Au<sub>2</sub>Ta [P6/mmm] by r2SCAN => single-crystal elastic constant C13 112.5 GPa, single-crystal elastic constant C33 399.1 GPa, single-crystal elastic constant C44 35.51 GPa, Poisson's ratio (Voigt–Reuss–Hill average) 0.360, longitudinal wave velocity of the polycrystalline aggregate 3.975 km/s, v<sub>t</sub> (polycrystal) 1.861 km/s